compound, case, method, remark, result
clean (0001) surface of ruthenium, "reaction [C7H7N]H* + Hf(NMe2)4 → [C7H7N]Hf(NMe2)3* + HNMe2 (Hf(NMe2)4 = tetrakis(dimethylamido)hafnium) at a full inhibitor layer of p-toluidine (bound by toluidine → C7H8N* + ½ H2; 1.9 per nm²), 1.57 nm² of surface per supercell", r2SCAN+rVV10, -, "TS H···N distance, shorter reacting contact 1.20 Å; larger reactive H-N separation at the transition state 1.42 Å; TS Hf···N distance, shorter reacting contact 2.19 Å; larger reactive Hf-N separation at the transition state 3.76 Å"
amorphous HfO₂ with 6.7×10¹⁴ OH/cm², "reaction O-H* + Hf(NMe2)4 → O-Hf(NMe2)3* + HNMe2 (Hf(NMe2)4 = tetrakis(dimethylamido)hafnium) at a full inhibitor layer of HCOOH (bound by HCOOH + OH* → CHO2* + H2O; 6.7 per nm²), less one molecule per cell,, 1.19 nm² of surface per supercell", r2SCAN+rVV10, "an unconfirmed saddle; one patch of a glass that a learned potential made; other bonds change too; the inhibitors move aside, over an unknown barrier", transition-state H–N distance (reacting atoms) 1.47 Å; transition-state Hf–O distance (reacting atoms) 3.48 Å; transition-state O–H distance (reacting atoms) 1.13 Å; transition-state Hf–N distance (reacting atoms) 2.12 Å